Calculations on In4Ga2Se5S (space group P3m1) (pressurized to 2 GPa) with LDA (remark: doubtful: the gap is so narrow that the bands may be inverted) yield a mh* (harmonic average over directions) of 0.096 m_e.

Calculations on In2Ga4P3Sb3 (space group P3m1) with r2SCAN yield a theoretical density of 5.080 g/cm³, an average nearest-neighbor distance of 2.493 angstrom, a cell length a of 4.198 angstrom, a c-axis length of 20.70 angstrom and an average distance from the Ga site to its 4 nearest neighbors of 2.528 angstrom.